Calculated properties

Calculations on monoclinic Ca<sub>4</sub>PCl<sub>5</sub> in C2/m with LDA yield an effective mass of electrons of 0.47 mₑ.

With r2SCAN+D3(BJ)-ATM, we obtain for tetragonal Zn<sub>4</sub>S<sub>2</sub>SeTe in P-4m2 an effective mass of electrons of 0.17 mₑ.